First-principles data

an N vacancy near the SiO2/GaN interface, polar faces of GaN (at a depth of 1.3 Å in GaN, measured from interface 1 between its Ga face (0001) and SiO2) was studied in hybrid DFT (HSE06) (remark: one site in one model; a metastable level; the defect moves or rebonds away from this site; includes a wider rearrangement of the stack; its rebonding leaves an atom further out short of a bond; this method missed its lab check), where its thermodynamic charge transition level ε(+3/+2) referenced to the GaN valence band maximum equals 2.05 eV and its thermodynamic charge transition level ε(+2/+1) referenced to the GaN valence band maximum equals 1.54 eV.
Within RPBE//rev-vdW-DF2, the reaction SiCl3CH3* → CH3* + SiCl3* on Si-terminated NiSi2(111) (remark: not checked against measurements) is found to have a ΔE of reaction with adsorbates at infinite separation of -0.48 eV.
An ordered monolayer of the carboxylic acid C5H10O2 (R-COOH → RCOO* + ½ H2, R = butyl) on adsorbate-free Ru(0001) surface (1-molecule cell, 5.29 molecules/nm²) was studied in rev-vdW-DF2 (remark: not checked against measurements), where its per-molecule reaction energy ΔE_r (from the uncoated surface and gaseous reactant, ΔE_r < 0 favorable) equals -1.56 eV, its reaction energy per unit area relative to the uncoated surface and gas-phase molecules (negative = favorable) equals -8.3 eV/nm² and its work function of the bare surface equals 5.34 eV.
Within DFT (r2SCAN), an O atom (bonded to 2 In and 2 Ga; 2.61 Å from the defect) at interstitial H (charge -1; as H on metal; nearest metals Ga at 1.8 Å, In at 1.9 Å, In at 2.7 Å, Ga at 2.9 Å and Ga at 3.4 Å) in amorphous In-Ga-O with In:Ga = 1:2 (remark: not checked against measurements; a learned potential made the glass; usually not the lowest form at this charge; without the cell's charged background, about 0.2 eV higher per unit of positive charge; with the core hole its sign may differ) is found to have an initial-state chemical shift of the O 1s binding energy from its mean in the defect-free film of 0.11 eV and an initial-state oxygen 1s core-electron binding energy minus that of the same atom without the defect of -0.09 eV.
an interstitial Li impurity in hydrogenated silicon carbonitride dielectric (amorphous SiCN:H, [H] = 21 at.%) (total cell charge 0, mean over cells of the lowest-energy site) was studied in PBEsol on r2SCAN geometries (remark: not checked against measurements; the glass is a bond-switching model; charge or spin leaves the guest in some cells; the guest binds to a flaw of the glass in some cells; the glass settled further in some cells), where its formation energy with μ_Li = E(bulk Li) equals -1.03 eV and its solution energy (atomic Li reference) equals -2.71 eV.
Within ωB97M-V//r2SCAN+rVV10, the reaction GeH4(g) + Cl* → H* + GeH3Cl(g) (exchange with a surface group; the two bonds swap partners) at a surface Si atom on Cl-covered Si(001)-2×1, strained by −1.5% in its plane (2.29 nm² cell) (remark: not checked against measurements) is found to have an activation energy from the adsorbed state of 1.76 eV, a transition state energy with respect to the isolated reactants of 1.59 eV and a reverse activation barrier measured from the adsorbed final state of 1.41 eV.
The band of the O-H stretch of hydrogen-bonded OH bonded to two Hf (one mode per cell) at the reacting site before the step O-H* + SiMe3Cl → O-SiMe3* + HCl on hydroxylated (-111)-oriented monoclinic HfO2 surface with 2.3 × 10¹⁴ terminal and 2.3 × 10¹⁴ bridging OH per cm² (in-plane cell area of 1.3 nm²) was studied in r2SCAN+rVV10 (remark: such values missed their lab check in r2SCAN+rVV10; rough for a hydrogen-bonded group), where its Morse-estimated fundamental ν_01 equals 2813 cm⁻¹.
Within RPBE on rescaled r2SCAN geometries, a free-standing 0.68 nm thick (110) film of WSi2 (I4/mmm) (3 atomic layers) (remark: this method missed its lab check on elements' work functions) is found to have a workfunction ϕ of 4.19 eV.
An O atom (of a hydroxyl; neighbours Zn at 2.05 Å (which has 4 O), In at 2.23 Å (6 O), In at 2.25 Å (6 O); H at 0.979 Å; 0.98 Å from the defect) at interstitial H (charge -1; as a hydroxyl; nearest metals In at 2.6 Å, Zn at 2.6 Å, In at 2.6 Å, In at 2.6 Å and Zn at 2.7 Å) in amorphous In-Ga-Zn oxide (In:Ga:Zn = 2:1:1) was studied in DFT (r2SCAN) (remark: not checked against measurements; a learned potential made the glass; it may ionize in a larger cell; metals trap two of the electrons, and in HSE06 such forms are almost never as stable as charge +1; without the cell's charged background, about 0.2 eV higher per unit of positive charge; with the core hole its sign may differ), where its initial-state chemical shift of the O 1s binding energy from its mean in the defect-free film equals 0.83 eV and its initial-state oxygen 1s core-electron binding energy minus that of the same atom without the defect equals 0.87 eV.
Within RPBE, a single Bi atom adsorbed on Ni(111) (remark: the same calculation in r2SCAN+rVV10 missed its lab check on metal adatoms) is found to have an adatom adsorption energy, E_ads = E(slab+atom) − E(slab) − E(atom) of -3.156 eV.
Within rev-vdW-DF2 with spin-orbit coupling, an anti-aligned SnSe2 bilayer in the AbC AcB registry (1 GPa pressure applied perpendicular to the layers, first letter is the lowest site, anion sites in capitals) (remark: not checked against measurements) is found to have a VB edge position at Γ relative to E_vac on the upper side of -6.022 eV, a fraction of the VBM state localized on layer 1 from the bottom of 65 %, a fraction of the VBM state localized on layer 2 from the bottom of 35 %, a CBM energy at the M point referenced to the top-surface vacuum level of -5.505 eV, a proportion of the conduction-band-edge state localised in layer 1 from the bottom of 32 % and a proportion of the conduction-band-edge state localised in layer 2 from the bottom of 68 %.
the gas-phase reaction Li(guan) → Li + guan (guan: N,N'-diisopropyl-2-dimethylamidoguanidinato) was studied in a collision-limit estimate on r2SCAN-D4//PBE0-D3(BJ) (remark: not checked against measurements), where its common logarithm of an upper bound on the high-pressure-limit rate constant in s⁻¹ at 200 °C equals -20.4, its common logarithm of an upper bound on the high-pressure-limit rate constant in s⁻¹ at 300 °C equals -13.9 and its common logarithm of an upper bound on the high-pressure-limit rate constant in s⁻¹ at 400 °C equals -9.3.
Within r2SCAN with HSE06 band edges + a polaron self-interaction correction, a Na-on-Al substitution (Na_Al) in ordered Ga0.125Al0.875N (Cm, No. 8) (ordered compound, not a random alloy, Wyckoff site 2a, 4 × N at d_avg = 1.90 Å) (remark: a lower state may be missing) is found to have a zero-phonon line for electron capture in charge state -1 of 2.98 eV, an E_rel (e⁻ capture at q = -1) of 0.62 eV, a mean phonon energy E_ph for capture of an electron by the -1 charge state of 75 meV, a lower bound to the Huang-Rhys S factor for electron capture at a centre in charge state -1 of 8.3, a classical electron capture barrier ΔE_b (initial charge -1) of 2.21 eV and an emission FWHM at 300 K for electron capture in charge state -1 of 0.54 eV.
The etch step PF3(g) → F (on 1 Ge) + PF2 (on 1 Ge) (PF3 breaking its P-F bond) on clean Ge(100)-p(2×2) surface with buckled dimers (simulation cell of 1.28 nm²) was studied in HSE06-D3(BJ)//r2SCAN+rVV10 (remark: not checked against measurements; a higher saddle may lie on the way), where its activation energy from the adsorbed state equals 0.75 eV, its barrier height relative to the separated reactants equals -0.03 eV and its reverse barrier equals 0.48 eV.
the gas-phase reaction SiCl3N(CH3)2 → SiCl3N(CH2)(CH3) + H was studied in rev-vdW-DF2//PBE0-D3(BJ) (remark: not checked against measurements), where its ΔH_298K of reaction equals 384.5 kJ mol⁻¹.
CH3CH(CH3)NCHCHNC(CH2)CH3(a) → CH3CH(CH3)NCHCHNC(CH)CH3(a) + H(a) on CoAl(110)-Al/Co was studied in harmonic transition-state theory on RPBE//rev-vdW-DF2 (remark: the program warned about an electronic state), where its log10(k_f/s⁻¹) at 200 °C equals 11.2, its log10(k_f/s⁻¹) at 300 °C equals 11.6, its log10(k_f/s⁻¹) at 400 °C equals 11.9, its log10 of the backward rate constant in site⁻¹ s⁻¹ at 300 °C and unit coverages equals 7.8 and its log10 of the reactive uptake coefficient per gas-surface collision at T = 300 °C equals 0.0.
the dissociation of adsorbed CH3CH(CH3)CH(CH3)CH3 into adsorbed CH3CH(CH3)C(CH3)CH3 and adsorbed H on the Ru/Si-terminated (110) surface of CsCl-type RuSi was studied in rev-vdW-DF2 (remark: not checked against measurements), where its ΔE of reaction with adsorbates at infinite separation equals 0.70 eV.
A Zn atom (neighbours O at 1.90 and 2.03 Å; H at 1.57 and 1.91 Å; nearest metal Ga at 3.01 Å; 1.57 Å from the defect) at an O vacancy holding two H (charge 0; as two H on metals; the missing O was bonded to 1 In, 1 Ga and 1 Zn; nearest metals Ga at 1.7 Å, Zn at 1.8 Å, In at 2.7 Å, Zn at 2.8 Å and In at 3.5 Å) in reduced-density amorphous InGaZnO4 (ρ = 5.24 g cm⁻³) was studied in HSE06 ΔSCF on r2SCAN geometries (remark: not checked against measurements; a learned potential made the glass), where its XPS chemical shift ΔE_b of the Zn 2p level relative to its mean in the defect-free film equals 0.09 eV.
Within ωB97X-D3(BJ), the gas-phase reaction SiCl(CH3)3 + SiH(OSiH3)3 → Si(CH3)3(Si(OSiH3)3) + HCl (second reactant: a molecular model of a hydride; surface modeled: silica) is found to have a distance between the Si and Cl atoms of the reacting bond in the first reactant of 2.08 Å, a Si–Cl Mayer bond order in the first reactant (reacting bond) of 1.09, a q_Hirshfeld(Si) in the first reactant of 0.39 e, a reacting H-Si bond distance in reactant 2 of 1.47 Å and a Mayer bond order of the reacting H-Si bond in the second reactant of 0.97.
the reaction NbI5* + H* → NbI4* + HI* on Si-terminated NbSi2(10-12) was studied in optB88-vdW//rev-vdW-DF2 (remark: this method puts whole depositions too far uphill; the surface itself rearranges), where its ΔE of reaction with adsorbates at infinite separation equals 0.37 eV.
Within DFT (r2SCAN), missing O atom near the interface of amorphous SiO2 with amorphous InGaZnO4 (2.2 Å into the amorphous InGaZnO4 from interface 2, total charge +1, reaction: H in the O vacancy → the vacancy + H on a nearby anion) (remark: one path at one site in one model; not checked against measurements) is found to have a forward barrier height of 1.20 eV.
the (111) surface of cubic bixbyite Y2O3, initially clean, following adsorption of 3.1 HCl nm⁻² (surface area of 1.94 nm² per cell) was studied in r2SCAN+rVV10 (remark: a rebuilt layer, which a real surface needn't reach; from a provisional projection), where its initial-state average ICOHP of the back bonds to Y left unbroken, for surface O that gains 1 added H neighbours equals -4.44 eV and its mean ICOHP of the intact O–Y back bonds after modification, for surface O bonded to 1 added H equals -2.64 eV.
Within RPBE, Au_Al–V_Al defect complex in AuAl (P21/m, No. 11) (unit cell angle β = 92°) (remark: the same calculation in r2SCAN missed its lab check on diffusion in compounds; a lower path may exist) is found to have a hopping barrier across (001) of 0.91 eV, a diffusion activation energy Q (formation plus migration) across (001), stoichiometric, 300 °C of 2.55 eV and a migration energy relative to the lowest-energy metastable state on the path across (001) of 0.76 eV.
Within transition-state theory on ωB97M-V//PBE0-D3(BJ), the gas-phase reaction GaMe2Et → GaHMe2 + C2H4 (remark: not checked against measurements) is found to have a log10 of the high-pressure-limit rate constant in s⁻¹ at 200 °C of -4.7, a log10 of the high-pressure-limit rate constant in s⁻¹ at 300 °C of -1.7 and a log10 of the high-pressure-limit rate constant in s⁻¹ at 400 °C of 0.5.